{"compound": "Hg5SeS4", "space_group": "R3m", "method": "r2SCAN", "rigidity modulus [GPa]": 14, "E [GPa]": 39}